DFT results

Calculations on the interstitially N-doped Σ5 (210)[001] symmetric tilt GB in CsCl-type RuAl (2.51 solute atoms/nm²) with r²SCAN yield a shortest N-Al distance of 1.90 Å, a shortest N-Ru distance of 2.15 Å and an expansion normal to the boundary, relative to the clean one of 0.16 Å.
With r²SCAN, we obtain for N bound to the Al vacancy in AlOs (space group Pm-3m) (N coordinated by 2 Al and 3 Os, one Os displaced from its lattice site onto the Al sublattice) a shortest N-Al distance of 1.81 Å, a shortest N-Os distance of 2.09 Å, a distance of N from the nearest ideal Al site (an occupied one) of 1.49 Å and a distance of N from the nearest vacated Os site of 2.2 Å.